{"compound": "YZn3Si", "space_group": "I4mm", "method": "r2SCAN", "V_zz(Y) [×10²¹ V/m²]": 4.12, "Y quadrupolar asymmetry parameter η_Q": 0.00, "V_zz(Si) [×10²¹ V/m²]": 0.45, "Si quadrupolar asymmetry parameter η_Q": 0.00}
{"compound": "Cs6BaO4", "space_group": "P63mc", "method": "r²SCAN+rVV10", "V_zz(Ba) [×10²¹ V/m²]": 3.93, "Ba quadrupolar asymmetry parameter η_Q": 0.00, "magnitude of C_Q(Ba) [MHz]": 22.4, "position of the highest-frequency peak in the barium NQR spectrum [MHz]": 11.2}
{"compound": "CaHfCu2", "space_group": "P4/mmm", "method": "r2SCAN", "V_zz(Ca) [×10²¹ V/m²]": -2.94, "Ca quadrupolar asymmetry parameter η_Q": 0.00, "magnitude of C_Q(Ca) [MHz]": 2.90, "position of the highest-frequency peak in the calcium NQR spectrum [MHz]": 0.622, "V_zz(Hf) [×10²¹ V/m²]": 15.4, "Hf quadrupolar asymmetry parameter η_Q": 0.00}
{"compound": "AlGe", "space_group": "Imm2", "method": "r2SCAN", "V_zz(Al) [×10²¹ V/m²]": 2.35, "Al quadrupolar asymmetry parameter η_Q": 0.27, "magnitude of C_Q(Al) [MHz]": 8.33, "position of the highest-frequency peak in the aluminum NQR spectrum [MHz]": 2.47, "V_zz(Ge) [×10²¹ V/m²]": 16.7, "Ge quadrupolar asymmetry parameter η_Q": 0.29}
{"compound": "ZnSiP", "space_group": "C2/m", "method": "r2SCAN", "V_zz(P) [×10²¹ V/m²]": 5.45, "P quadrupolar asymmetry parameter η_Q": 0.11}
{"compound": "SrPdNpO6", "space_group": "P-31c", "method": "r2SCAN", "V_zz(Sr) [×10²¹ V/m²]": -5.76, "Sr quadrupolar asymmetry parameter η_Q": 0.00, "magnitude of C_Q(Sr) [MHz]": 42.5, "position of the highest-frequency peak in the strontium NQR spectrum [MHz]": 7.08, "V_zz(O) [×10²¹ V/m²]": 11.1, "O quadrupolar asymmetry parameter η_Q": 0.40}
{"compound": "Mg3ZrCd4", "space_group": "P4/mmm", "method": "r2SCAN", "V_zz(Zr) [×10²¹ V/m²]": -1.82, "Zr quadrupolar asymmetry parameter η_Q": 0.00, "magnitude of C_Q(Zr) [MHz]": 7.75, "position of the highest-frequency peak in the zirconium NQR spectrum [MHz]": 2.33, "V_zz(Cd) [×10²¹ V/m²]": -4.20, "Cd quadrupolar asymmetry parameter η_Q": 0.63}
{"compound": "PaNbO5", "space_group": "P2221", "method": "r2SCAN", "V_zz(Pa) [×10²¹ V/m²]": -11.9, "Pa quadrupolar asymmetry parameter η_Q": 0.47, "V_zz(Nb) [×10²¹ V/m²]": -5.56, "Nb quadrupolar asymmetry parameter η_Q": 0.22, "magnitude of C_Q(Nb) [MHz]": 43.0, "position of the highest-frequency peak in the niobium NQR spectrum [MHz]": 7.14}